{"compound": "PtSeS", "space_group": "#166", "method": "HSE06", "computed energy gap [eV]": 1.12}
{"compound": "potassamide", "space_group": "#11", "method": "r²SCAN+rVV10", "bulk modulus B [GPa]": 21}